formula  case  theory  remark  result
magnesium- and tin-codoped wurtzite GaN, with 8.33% and 8.33% of cation sites occupied, respectively  cell relaxed to zero stress, single Ga₄₀Mg₄Sn₄N₄₈ SQS, all units switched together via the layered hexagonal phase  r²SCAN  not checked against measurements  polarization switching barrier 407.7 meV per formula unit; energy difference between the reversed and initial states at fixed dopant positions 1.5 meV per formula unit; spontaneous polarization Ps (half the switched charge along c) 129.1 μC/cm2
beryllium- and hafnium-codoped wurtzite GaN, with 16.7% and 16.7% of cation sites occupied, respectively  cell relaxed to zero stress, single Ga₃₂Be₈Hf₈N₄₈ SQS, all units switched together via the layered hexagonal phase  DFT-LDA  not checked against measurements  polarization switching barrier 289.7 meV per formula unit; energy difference between the reversed and initial states at fixed dopant positions -0.6 meV per formula unit; spontaneous polarization Ps (half the switched charge along c) 127.0 μC/cm2
wurtzite AlN:Zr with 6.25% cation-site substitution and 2.08% of cation sites vacant for charge compensation  uniform switching path through layered-hexagonal, (0001) film, ε_biax = -2%, one quasirandom Al₄₄Zr₃N₄₈ cell  r²SCAN  not checked against measurements  polarization switching barrier 476.8 meV per formula unit; energy difference between the reversed and initial states at fixed dopant positions 0.2 meV per formula unit; spontaneous polarization Ps (half the switched charge along c) 136.4 μC/cm2
wurtzite Al₀.₆₇Sc₀.₃₃N alloyed with Y at 16.7% of the cation sites  (0001)-oriented film at +2% biaxial strain, single Al₂₄Sc₁₆Y₈N₄₈ special quasirandom structure, lowest unconstrained polarization-switching path found for 48 formula units  r²SCAN+rVV10  not checked against measurements  polarization switching barrier 30.0 meV per formula unit
HfO₂:(Sc,W) in the polar Pca2₁ phase, on 6.25% and 3.12% of cation sites respectively  at zero stress, one Hf₂₉Sc₂WO₆₄ SQS realization, spatially uniform switching, roles of polar and spacer layers exchanged  GGA-PBEsol  not checked against measurements; another path to the same state is lower  polarization switching barrier 79.3 meV per formula unit
cation–anion codoped Pca2₁ ZrO₂ (Sc on 3.12% of cation sites, H on 1.56% of anion sites)  stress-free, single Zr₃₁ScO₆₃H special quasirandom structure, collective polarization reversal through the nonpolar tetragonal intermediate  r²SCAN  not checked against measurements  polarization switching barrier 40.5 meV per formula unit; energy difference between the reversed and initial states at fixed dopant positions 3.1 meV per formula unit; spontaneous polarization Ps (half the switched charge along c) 50.5 μC/cm2
strontium- and zirconium-codoped wurtzite AlN, with 12.5% and 12.5% of cation sites occupied, respectively  zero external stress, single Al₃₆Sr₆Zr₆N₄₈ SQS cell, lowest-lying free (unconstrained) switching path found, 48-f.u. cell  GGA-PBEsol  not checked against measurements  polarization switching barrier 45.3 meV per formula unit
polar orthorhombic (Pca21) HfO₂ with Mg on 6.25% of the cation sites and compensating vacancies on 3.12% of the O sites  (111) thin film, in-plane biaxial strain +2%, one Hf₃₀Mg₂O₆₂ quasirandom supercell, homogeneous ferroelectric switching along the Pbcm path in which O²⁻ penetrates the cation planes  r²SCAN+rVV10  not checked against measurements  polarization switching barrier 185.6 meV per formula unit; energy difference between the reversed and initial states at fixed dopant positions 25.2 meV per formula unit; spontaneous polarization Ps (half the switched charge along c) 72.1 μC/cm2; projection of the spontaneous electric polarisation onto the film normal 41.0 μC/cm2
wurtzite AlN:Mg,Zr (25 cation% Mg, 25 cation% Zr, substituted as whole cation columns along c)  Al₂₄Mg₁₂Zr₁₂N₄₈ cell at zero stress, most favorable ferroelectric switching path found without constraints in 48 formula units  r²SCAN+rVV10  not checked against measurements  polarization switching barrier 51.3 meV per formula unit
ZrO₂:(Mg,W) in the polar Pca2₁ phase, on 6.25% and 6.25% of cation sites respectively  fully relaxed, one Zr₂₈Mg₂W₂O₆₄ SQS, uniform shift-across (SA) switching path through Pbcm, O passing through the cation planes  r²SCAN  not checked against measurements  polarization switching barrier 128.1 meV per formula unit; energy difference between the reversed and initial states at fixed dopant positions 2.7 meV per formula unit; spontaneous polarization Ps (half the switched charge along c) 70.7 μC/cm2
wurtzite ZnO alloyed with Mn at 33.3% of the cation sites  zero external stress, single Zn₃₂Mn₁₆O₄₈ SQS cell, lowest-lying free (unconstrained) switching path found, 48-f.u. cell  HSE06 on r²SCAN+rVV10 geometries  not checked against measurements; an electronic state is unsure; a structure has almost no gap, so the k-mesh may be too coarse; its saddle is one of uniform reversal  polarization switching barrier 91.4 meV per formula unit
polar orthorhombic (Pca21) HfO₂ with Ho on 6.25% of the cation sites and compensating vacancies on 1.56% of the O sites  at zero stress, one Hf₃₀Ho₂O₆₃ SQS realization, spatially uniform switching, roles of polar and spacer layers exchanged  r²SCAN  not checked against measurements; another path to the same state is lower  polarization switching barrier 69.6 meV per formula unit
polar orthorhombic (Pca21) ZrO₂ with Zn on 3.12% of the cation sites and compensating vacancies on 1.56% of the O sites  (111)-oriented film at 0% biaxial strain, single Zr₃₁ZnO₆₃ special quasirandom structure, lowest unconstrained polarization-switching path found for 32 formula units  HSE06 on r²SCAN+rVV10 geometries  not checked against measurements  polarization switching barrier 24.8 meV per formula unit
Hf₀.₅Zr₀.₅O₂:(Ca,W) in the polar Pca2₁ phase, on 3.12% and 3.12% of cation sites respectively  stress-free, single Hf₁₅Zr₁₅CaWO₆₄ special quasirandom structure, collective polarization reversal through the nonpolar tetragonal intermediate  GGA-PBEsol  not checked against measurements  polarization switching barrier 46.2 meV per formula unit; energy difference between the reversed and initial states at fixed dopant positions -1.9 meV per formula unit; spontaneous polarization Ps (half the switched charge along c) 53.6 μC/cm2
ZrO₂:(Sr,Nb) in the polar Pca2₁ phase, on 3.12% and 6.25% of cation sites respectively  fully relaxed, one Zr₂₉Nb₂SrO₆₄ SQS, uniform shift-across (SA) switching path through Pbcm, O passing through the cation planes  DFT-LDA  not checked against measurements  polarization switching barrier 121.8 meV per formula unit; energy difference between the reversed and initial states at fixed dopant positions -0.2 meV per formula unit; spontaneous polarization Ps (half the switched charge along c) 65.7 μC/cm2
calcium- and titanium-codoped wurtzite AlN, with 16.7% and 16.7% of cation sites occupied, respectively  uniform switching path through layered-hexagonal, (0001) film, ε_biax = +3%, one quasirandom Al₃₂Ca₈Ti₈N₄₈ cell  r²SCAN+rVV10  not checked against measurements  polarization switching barrier 160.9 meV per formula unit; energy difference between the reversed and initial states at fixed dopant positions -6.0 meV per formula unit; spontaneous polarization Ps (half the switched charge along c) 103.0 μC/cm2
strontium- and zirconium-codoped wurtzite AlN, with 25% and 25% of cation sites occupied, respectively  zero external stress, single Al₂₄Sr₁₂Zr₁₂N₄₈ SQS cell, lowest-lying free (unconstrained) switching path found, 48-f.u. cell  GGA-PBEsol  not checked against measurements; the path passes a structure below both polar states  polarization switching barrier 14.4 meV per formula unit
polar orthorhombic (Pca21) HfO₂ with Sc on 6.25% of the cation sites and compensating vacancies on 1.56% of the O sites  (001) thin film, in-plane biaxial strain -2%, one Hf₃₀Sc₂O₆₃ quasirandom supercell, homogeneous ferroelectric switching along the Pbcm path in which O²⁻ penetrates the cation planes  r²SCAN  not checked against measurements  polarization switching barrier 155.9 meV per formula unit; energy difference between the reversed and initial states at fixed dopant positions 1.7 meV per formula unit; spontaneous polarization Ps (half the switched charge along c) 67.4 μC/cm2
wurtzite Al₀.₇₅Sc₀.₂₅N:Zr with 6.25% cation-site substitution and 2.08% of cation sites vacant for charge compensation  (0001)-oriented film at -1% biaxial strain, single Al₃₂Sc₁₂Zr₃N₄₈ special quasirandom structure, lowest unconstrained polarization-switching path found for 48 formula units  DFT-LDA  not checked against measurements  polarization switching barrier 62.3 meV per formula unit
wurtzite AlN with Zn on 8.33% of the cation sites and Zr on 8.33% of the cation sites  (0001) film at 0% biaxial strain, one quasi-random Al40Zn4Zr4N48 cell, uniform polarization reversal through the layered hexagonal structure  r²SCAN  not checked against measurements  polarization switching barrier 362.3 meV per formula unit; energy difference between the reversed and initial states at fixed dopant positions 1.2 meV per formula unit; spontaneous polarization Ps (half the switched charge along c) 125.0 μC/cm2
ZrO₂:(Ba,Mo) in the polar Pca2₁ phase, on 3.12% and 3.12% of cation sites respectively  stress-free, single Zr₃₀BaMoO₆₄ special quasirandom structure, collective polarization reversal through the nonpolar tetragonal intermediate  r²SCAN  not checked against measurements  polarization switching barrier 21.8 meV per formula unit; energy difference between the reversed and initial states at fixed dopant positions -13.2 meV per formula unit; spontaneous polarization Ps (half the switched charge along c) 44.7 μC/cm2
wurtzite AlN with Fe on 16.7% of the cation sites  stress-free, one quasi-random Al40Fe8N48 cell, lowest unconstrained path found for polarization reversal in 48 formula units  DFT-LDA  not checked against measurements; an electronic state is unsure  polarization switching barrier 78.9 meV per formula unit
polar orthorhombic (Pca21) HfO₂ with La on 6.25% of the cation sites and compensating vacancies on 1.56% of the O sites  ε = -1% (biaxial), (001) film, Hf₃₀La₂O₆₃ SQS supercell, uniform P reversal along the tetragonal-mediated path  r²SCAN  not checked against measurements; the tetragonal structure is distorted  polarization switching barrier 75.0 meV per formula unit; energy difference between the reversed and initial states at fixed dopant positions 48.1 meV per formula unit; spontaneous polarization Ps (half the switched charge along c) 48.7 μC/cm2
beryllium- and zirconium-codoped wurtzite GaN, with 8.33% and 8.33% of cation sites occupied, respectively  zero external stress, single Ga₄₀Be₄Zr₄N₄₈ SQS cell, lowest-lying free (unconstrained) switching path found, 48-f.u. cell  HSE06 on r²SCAN+rVV10 geometries  not checked against measurements  polarization switching barrier 93.6 meV per formula unit